Computed values

r2SCAN+rVV10 run on H-Ge(111) surface with each top Ge atom singly terminated, etch step (*Ge)GeF3 → *GeF + GeF2(g) (GeF2 leaving; once the site has reacted with 2 HF), 1.25 nm² cell finished: ΔE_ZPE‡ = -0.05 eV
r2SCAN+rVV10 run on α-cristobalite SiO2(101) with 4.9 × 10¹⁴ Si-CH3 cm⁻², etch step (*O)3Si(CH3) + HF(g) → (*O)2SiF(CH3) + *OH (HF breaking the Si-O back bond), 1.63 nm² cell (remark: the saddle covers only a later part of the step) finished: zero-point vibrational energy (ZPVE) correction to the barrier height from the adsorbed state = 0.04 eV, zero-point energy difference, transition state minus isolated reactants = 0.11 eV
r2SCAN+rVV10 run on otherwise Cl-covered Si(001)-2×1, reaction C2H2(g) → C2H2* (addition to dangling bonds; one C atom bonds to each site) at the two atoms of one dimer (bare Si and bare Si), 2.36 nm² cell finished: ZPE contribution to E_a (from the adsorbed state) = -0.01 eV, zero-point correction to E_TS − E(separated reactants) = 0.01 eV, ZPE contribution to the adsorption energy of the intact reactant = 0.02 eV, ZPE(product) − ZPE(separated reactants) = 0.14 eV
r2SCAN+rVV10 run on hydroxylated TiO2 (anatase) (001), 4.7 terminal OH/nm^2, reaction O-TiI3* + H2O → O-TiI2(OH)* + HI (co-reactant's ligand exchange; following O-H* + TiI4 → O-TiI3* + HI; the grafted Ti is bonded to one O and one OH of the surface), 1.28 nm² cell (remark: the saddle covers only part of the step) finished: ZPE(TS) − ZPE(adsorbed state) = -0.03 eV, zero-point vibrational contribution to the energy of the activated complex, relative to the separated reactants = 0.08 eV